r2SCAN molecular dynamics gives the recoil ejection of Cl from the surface of Si(110) with an on-top H monolayer (one per top Si) plus an additional 3.2 HCl per nm² (Cl knocked outward at 0° to the surface normal, no atom higher, 1 Cl-Si bond to the substrate, 1.25 nm² supercell at 0 K) (remark: not checked against measurements) a residual outward E_trans of escaped Cl2(SiH) (est., E_recoil = 5.304 eV) of 0.00 eV and an estimated kinetic energy remaining in the outward motion of Cl once free of the surface, given a recoil of 6.583 eV of 0.48 eV.